{"compound": "BiIr2NbS8", "system": "neutral Ir vacancy (site 2 of 2) in a sheet, relative to the pure elements, supercell of 36 atoms", "method": "PBEsol", "ΔEf [eV]": 3.9}
{"compound": "Ge2Si", "space_group": "#156", "system": "neutral Si vacancy (site 1 of 2), in the germanium-rich limit, using a cell of 24 atoms", "method": "LDA", "remark": "doubtful: it includes the strain energy of another functional's geometry", "ΔEf [eV]": 2.6}
{"compound": "In7GaN8", "space_group": "#156", "system": "neutral In vacancy (site 1 of 7), relative to the pure elements, supercell of 48 atoms", "method": "PET-OMat-S (machine-learned potential)", "ΔEf [eV]": 5.8}
{"compound": "Sn3GeO8", "space_group": "#71", "system": "neutral O vacancy (site 2 of 3), relative to the pure elements, supercell of 24 atoms", "method": "PW91", "remark": "doubtful: it includes the strain energy of another functional's geometry", "ΔEf [eV]": 3.8}
{"compound": "cubic CdSe", "space_group": "#216", "system": "neutral interstitial Cd, in the selenium-rich limit, using a cell of 32 atoms", "method": "r²SCAN", "ΔEf [eV]": 3.9}
{"compound": "Cu", "space_group": "#139", "system": "neutral Cu vacancy, referenced to the elemental phases, 27 atoms per supercell, biaxial ε∥ = -0.8% in (001)", "experiment": "Cu (Fm-3m): vacancy formation energy 1.31 eV (monovacancy formation enthalpy, positron annihilation)", "method": "PET-MAD-S 1.6 (machine-learned potential)", "ΔEf [eV]": 1.2}
{"compound": "GaBS2", "space_group": "#187", "system": "neutral B vacancy, relative to the pure elements, supercell of 32 atoms", "method": "rev-vdW-DF2", "ΔEf [eV]": 2.6}
{"compound": "Mg5Au", "space_group": "#155", "system": "neutral Au on the Mg site (next to 3 Au and 9 Mg), in the magnesium-rich limit, using a cell of 24 atoms", "method": "r²SCAN", "ΔEf [eV]": 0.1}
{"compound": "Ir2NiSi6", "space_group": "C2/m", "system": "neutral Ni-on-Si antisite (next to 2 Ir, 2 Ni and 6 Si), 36-atom cell, from the pure elements", "method": "SevenNet-0 (machine-learned potential)", "ΔEf [eV]": -0.7}
{"compound": "Ge5Si3", "space_group": "P1", "system": "neutral Si-on-Ge antisite (site 7 of 10), 32-atom cell, Si-rich", "method": "RPBE", "remark": "doubtful: it includes the strain energy of another functional's geometry", "ΔEf [eV]": 0.0}
{"compound": "TiIr2Al", "space_group": "#123", "system": "neutral interstitial O, relative to the pure elements, supercell of 32 atoms", "method": "PBE", "ΔEf [eV]": -0.2}
{"compound": "InPS4", "space_group": "I-4", "system": "neutral H interstitial, 30-atom cell, from the pure elements", "method": "MACE-MPA-0 (machine-learned potential)", "ΔEf [eV]": 0.1}